a-In-Zn-O (cation ratio In:Zn = 1:1), In atom (bonded to 6 O; 3.84 Å from the defect) at an O vacancy with one H 2.2 Å away (charge -1; as H on metal; the missing O was bonded to 2 In and 1 Zn; the metals nearest to the vacant site are Zn at 1.7 Å, In at 1.7 Å, In at 1.9 Å, Zn at 3.1 Å and Zn at 3.5 Å)
functional: r²SCAN
remark: not checked against measurements; a learned potential made the glass; it may ionize in a larger cell; metals trap two of the electrons, and in HSE06 such forms are almost never as stable as charge +1; without the cell's charged background, about 0.2 eV higher per unit of positive charge; with the core hole its sign may differ
initial-state In 1s core-level binding energy shift relative to the In average in the defect-free film: -0.30 eV
initial-state In 1s core-level binding energy shift relative to the same atom in the defect-free structure: -0.10 eV

a-In-Ga-O (cation ratio In:Ga = 2:1), In atom (bonded to 5 O; to 6 O without the defect; 2.36 Å from the defect) at interstitial H (charge -1; as a hydroxyl; nearest metals In at 2.4 Å, Ga at 2.4 Å, In at 2.6 Å, In at 2.6 Å and In at 3.1 Å)
functional: r²SCAN
remark: not checked against measurements; a learned potential made the glass; metals trap two of the electrons, and in HSE06 such forms are almost never as stable as charge +1; includes a lasting rearrangement of the glass; without the cell's charged background, about 0.2 eV higher per unit of positive charge; with the core hole its sign may differ
initial-state In 1s core-level binding energy shift relative to the In average in the defect-free film: 0.42 eV
initial-state In 1s core-level binding energy shift relative to the same atom in the defect-free structure: 0.36 eV